{"compound": "AlZn2MgCa", "space_group": "I-4m2", "method": "DFT-LDA", "remark": "without LO-TO splitting", "maximum zone-center phonon frequency (no LO-TO splitting) [cm⁻¹]": 304}
{"compound": "In2VZr3C2", "space_group": "P3m1", "method": "r²SCAN", "volume per atom [Å^3/atom]": 17.1}